Calculated properties

1. the aqueous cleavage of the Si-O bond of SiF3-OSi(OH)2F (a cluster model of SiO2) by water, 3 further explicit waters, in pure water, associative path: ωB97M-V/C-PCM//B3LYP-D4 (remark: this method missed its lab check) Gibbs free energy of the reactant complex relative to the separated reactants at 25 °C 7.5 kJ/mol, first transition-state free energy referenced to the reactants at infinite separation (silicon–oxygen bond formation, 25 °C) 18.1 kJ/mol, G(first intermediate, adduct) − G(separated reactants) at 25 °C 7.0 kJ/mol, TS2 free energy referenced to the free reactants (H-transfer step, T = 25 °C) 13.0 kJ/mol, G_rel of intermediate 2 (adduct, 25 °C, reference: reactants at infinite separation) 16.4 kJ/mol, G(INT3, adduct) − G(separated reactants) at 25 °C 27.2 kJ/mol
2. OH⁻ attack on a Ga(OH)2(H2O)-PH2 cluster representing GaP with Ga–P bond rupture in aqueous medium, 1 further explicit water, etchant at 1 mol/L, hydrolysis: PBE0-D3(BJ)/SMD//B3LYP-D4 (remark: this method missed its lab check; includes the metal's uptake of water; the metal may hold too few waters; with so few waters the separated reactants lie too high, so the etchant seems too reactive) Gibbs free energy of the reactant complex relative to the separated reactants at 25 °C -76.7 kJ/mol, free energy of activation for step 1 (Ga-P bond rupture with Ga-O bond formation) relative to the separate reactants at 25 °C 25.6 kJ/mol, Gibbs energy of the intermediate relative to the separated reactants (with the bond broken and no new group other than water on the metal, 25 °C) -1.6 kJ/mol, relative Gibbs energy of the post-reaction complex (25 °C, separated reactants as zero) -79.0 kJ/mol
3. the aqueous oxidation of the Si-As bond of SiH2(OH)-AsH2 (a cluster model of arsenic-doped silicon) by H2O2, 3 further explicit waters, etchant at 1 mol/L, multistep oxidation: PBE0-D3(BJ)/SMD//B3LYP-D4 (remark: this method missed its lab check) Gibbs free energy of the reactant complex relative to the separated reactants at 25 °C 16.6 kJ/mol, free energy of the adduct intermediate relative to the isolated reactants at 25 °C 65.7 kJ/mol, Gibbs energy of the second transition state relative to the separated reactants (As-O forms, Si-As breaks, O-O breaks and 2 H transfers, 25 °C) 84.1 kJ/mol, relative Gibbs energy of the post-reaction complex (25 °C, separated reactants as zero) -353.9 kJ/mol
4. rupture of the Si–N linkage of Si(OH)F2–NHSiH3 (a molecular model of silicon nitride) on reaction with the F⁻ ion in water, 3 further explicit waters, etchant at 1 mol/L, associative path: ωB97M-V/C-PCM//B3LYP-D4 (remark: this method missed its lab check) Gibbs free energy of the reactant complex relative to the separated reactants at 25 °C 9.8 kJ/mol, G(TS1) − ΣG(isolated reactants) at 25 °C (Si–O bond formation and 2 H transfers) 42.3 kJ/mol, G(first intermediate, adduct) − G(separated reactants) at 25 °C 10.2 kJ/mol, ΔG(TS2, 2 H transfers) vs. separated reactants at 25 °C 36.1 kJ/mol, G_rel of intermediate 2 (adduct, 25 °C, reference: reactants at infinite separation) -0.5 kJ/mol, relative Gibbs energy of the third transition state (Si-F bond formation, 25 °C, separated reactants = 0) 41.2 kJ/mol
5. NH4⁺-assisted Ga–N cleavage by aqueous HF2⁻ in the Ga(OH)2(H2O)-NHGa(OH)2(H2O) model of GaN, 3 further explicit waters, etchant at 1 mol/L, its parts already together, a path on which the metal first binds the new group: ωB97M-V/C-PCM//B3LYP-D4 (remark: this method missed its lab check; includes the metal's uptake of water; the metal may hold too few waters; forms with a further bridge, which can be much lower, were left out) Gibbs free energy of the reactant complex relative to the separated reactants at 25 °C -4.0 kJ/mol, first transition-state free energy referenced to the reactants at infinite separation (gallium–fluorine bond formation, 25 °C) 22.5 kJ/mol, G_rel of the 1st intermediate (intact bond, new metal-bound group other than H2O, T = 25 °C, referenced to separated reactants) -25.2 kJ/mol, Gibbs free energy of TS2 (Ga–F bond formation) relative to the separated reactants at 25 °C -2.4 kJ/mol, ΔG(separated reactants → Int2) at 25 °C, with the bond still intact and a new ligand other than water on the metal -48.8 kJ/mol, ΔG(TS3, Ga–N cleavage) vs. separated reactants at 25 °C -2.0 kJ/mol
6. the aqueous oxidation of the Ge-H bond of Ge(SiH3)2(OH)-H (a cluster model of SiGe) by peracetic acid, 3 further explicit waters, etchant at 1 mol/L, one-step oxidation: LC-ωPBE-D3(BJ)/SMD//B3LYP-D4 (remark: this method missed its lab check) Gibbs free energy of the reactant complex relative to the separated reactants at 25 °C 20.7 kJ/mol, transition-state free energy at 25 °C referenced to infinitely separated reactants (Ge–O and H–O bonds formed, Ge–H and O–O bonds broken, 2 H transferred) 147.4 kJ/mol, relative Gibbs energy of the post-reaction complex (25 °C, separated reactants as zero) -368.2 kJ/mol
7. the aqueous cleavage of the Si-N bond of SiF3-N(SiH3)2 (a cluster model of silicon nitride) by H2F3⁻, 3 further explicit waters, etchant at 1 mol/L, associative path: ωB97M-V/SMD//B3LYP-D4 (remark: this method missed its lab check) Gibbs free energy of the reactant complex relative to the separated reactants at 25 °C 25.5 kJ/mol, first transition-state free energy referenced to the reactants at infinite separation (silicon–fluorine bond formation, 25 °C) 26.2 kJ/mol, G(first intermediate, adduct) − G(separated reactants) at 25 °C -18.9 kJ/mol, Gibbs free energy of TS2 (Si–F bond formation with H transfer) relative to the separated reactants at 25 °C 4.5 kJ/mol, G_rel of intermediate 2 (adduct, 25 °C, reference: reactants at infinite separation) -12.1 kJ/mol, relative free energy of TS3 (3 H transfers, 25 °C, isolated reactants = 0) 3.8 kJ/mol
8. aqueous reaction in which ethaneperoxoic acid oxidizes GeF3-H at its Ge–H bond, 3 further explicit waters, etchant at 1 mol/L, multistep oxidation: LC-ωPBE-D3(BJ)/SMD//B3LYP-D4 (remark: this method missed its lab check) Gibbs free energy of the reactant complex relative to the separated reactants at 25 °C 33.2 kJ/mol, G(first intermediate, adduct) − G(separated reactants) at 25 °C 14.9 kJ/mol, Gibbs free energy of TS2 (Ge–O bond formation) relative to the separated reactants at 25 °C 34.4 kJ/mol, G_rel of intermediate 2 (adduct, 25 °C, reference: reactants at infinite separation) 24.0 kJ/mol, Gibbs energy of the third transition state relative to the separated reactants (Ge-O forms, H-O forms, Ge-H breaks, O-O breaks and 2 H transfers, 25 °C) 130.0 kJ/mol, relative Gibbs energy of the post-reaction complex (25 °C, separated reactants as zero) -389.9 kJ/mol
9. Ga-O bond breaking by HCl(aq) in Ga2O3 modeled as a GaF2(H2O)-OGa(OH)2(H2O) cluster, 3 further explicit waters, etchant at 1 mol/L, its parts already together, a path on which the metal first binds the new group: ωB97M-V/SMD//B3LYP-D4 (remark: this method missed its lab check; includes the metal's uptake of water; the metal may hold too few waters; forms with a further bridge, which can be much lower, were left out) Gibbs free energy of the reactant complex relative to the separated reactants at 25 °C -44.8 kJ/mol, first transition-state free energy referenced to the reactants at infinite separation (gallium–chlorine bond formation, 25 °C) -2.9 kJ/mol, Gibbs free energy change from the separated reactants to the bond-intact intermediate bearing a new non-water ligand on the metal center at 25 °C -48.3 kJ/mol, ΔG of TS2 vs. separated reactants (Ga–O cleavage, 25 °C) -21.1 kJ/mol, relative Gibbs energy of the post-reaction complex (25 °C, separated reactants as zero) -33.7 kJ/mol
10. HF2⁻ attack on a Ga(OH)2(H2O)-AsH2 cluster representing GaAs with Ga–As bond rupture in aqueous medium, 3 further explicit waters, etchant at 1 mol/L, a path on which the metal first binds the new group: ωB97M-V/C-PCM//B3LYP-D4 (remark: this method missed its lab check; includes the metal's uptake of water; the metal may hold too few waters) Gibbs free energy of the reactant complex relative to the separated reactants at 25 °C -3.5 kJ/mol, first transition-state free energy referenced to the reactants at infinite separation (gallium–fluorine bond formation, 25 °C) 26.0 kJ/mol, G_rel of the 1st intermediate (intact bond, new metal-bound group other than H2O, T = 25 °C, referenced to separated reactants) -22.6 kJ/mol, TS2 free energy referenced to the free reactants (H-transfer step, T = 25 °C) 54.0 kJ/mol, ΔG(separated reactants → Int2) at 25 °C, with the bond still intact and a new ligand other than water on the metal 52.7 kJ/mol, relative Gibbs energy of the post-reaction complex (25 °C, separated reactants as zero) -39.2 kJ/mol
11. aqueous cleavage of the Ge-H bond of GeH(GeH3)2-H (a cluster model of germanium) by HF with H3O⁺, 3 further explicit waters, etchant at 1 mol/L, its parts already together, direct path with no adduct: ωB97M-V/SMD//B3LYP-D4 (remark: this method missed its lab check) Gibbs free energy of the reactant complex relative to the separated reactants at 25 °C 29.5 kJ/mol, transition-state Gibbs energy with respect to the separated reactants at 25 °C (Ge-F bond forming, Ge-H bond breaking, 3 hydrogen transfers) 131.8 kJ/mol, relative Gibbs energy of the post-reaction complex (25 °C, separated reactants as zero) 6.8 kJ/mol
12. the aqueous cleavage of the Si-Si bond of Si(OH)3-SiH3 (a cluster model of silicon) by HF, 1 further explicit water, etchant at 1 mol/L, associative path: LC-ωPBE-D3(BJ)/SMD//B3LYP-D4 (remark: this method missed its lab check) Gibbs free energy of the reactant complex relative to the separated reactants at 25 °C 20.8 kJ/mol, G(TS1) − ΣG(isolated reactants) at 25 °C (Si–F bond formation and 2 H transfers) 80.5 kJ/mol, free energy of the adduct intermediate relative to the isolated reactants at 25 °C 20.7 kJ/mol, Gibbs energy ΔG of the second TS (silicon–silicon bond cleavage and hydrogen transfer) relative to the separate reactants at 25 °C 116.0 kJ/mol, relative Gibbs energy of the post-reaction complex (25 °C, separated reactants as zero) -101.5 kJ/mol